Computed values

| formula | symmetry | case | functional | remark | result |
|---|---|---|---|---|---|
| trigonal Li$_6$UZr$_2$N$_6$ | No. 162 | - | HSE06 | - | theoretical band gap 0.35 eV |
| trigonal La$_2$Bi$_4$Al$_3$Ir$_3$O$_{18}$ | No. 147 | - | r²SCAN | - | average volume per atom 11.7 Å³/atom |
| triclinic Ca$_2$(Se$_2$O$_5$)(SeO$_3$) | No. 2 | - | r²SCAN | - | ρ$_{calc}$ 3.78 g/cm3; formation energy ΔE$_{cp}$ relative to the most competing phases -9 meV per atom; crystal binding energy relative to isolated atoms 4.41 eV atom⁻¹ |
| cubic Nb$_3$W$_5$ | No. 229 | - | r²SCAN | - | average volume per atom 16.5 Å³/atom |
| tetragonal zinc diselenide | No. 84 | - | HSE06 | - | theoretical band gap 1.59 eV |
| tetragonal Ta$_5$C$_4$H(001) surface | No. 87 | - | r²SCAN | on (001), N next to Ta, H to C | energy of dissociatively adsorbed NH$_3$ with adjacent fragments, using the r²SCAN functional 0.11 eV |
| monoclinic Cs$_3$CuSi$_2$Te$_2$S$_4$ | No. 15 | - | r2SCAN+rVV10 | - | ΔE$_f$ -0.94 eV atom⁻¹ |
| triclinic Ca$_{15}$PtSn$_{16}$O$_{48}$ | No. 1 | - | B3LYP | - | average volume per atom 13.7 Å³/atom |
| Mn3CuAl3Si | Amm2 | - | r²SCAN | - | net magnetization 0.00 Bohr magnetons per atom |
| CuInZrS3 | Cmcm | (010) surface | r²SCAN | - | ionization energy 4.70 eV |
| rhombohedral PaTaC$_2$ | No. 166 | - | r²SCAN | - | ΔE$_f$ -0.68 eV atom⁻¹ |
| cubic Na$_3$SeF | No. 221 | - | r²SCAN | - | average volume per atom 17.9 Å³/atom |
| rhombohedral Cs$_2$InIrTe$_2$Se$_2$ | No. 166 | elements: metals | r2SCAN+rVV10 | - | minimum site-exchange energy of two unlike atoms 2.58 eV |
| triclinic SbO$_2$(OH) | No. 2 | scheme: MBD-FI, parts: layers | HSE06+TS (on r2SCAN+D4's structures) | - | HSE06 exfoliation energy E$_{exf}$ with TS dispersion correction 35.1 meV/Å^2 |
| KCaNi4P4 | P4/mmm | - | r²SCAN | - | net magnetization 0.00 Bohr magnetons per atom |
| tetragonal AgGa$_5$Se$_8$ | No. 82 | - | r2SCAN+rVV10 | - | average volume per atom 24.4 Å³/atom |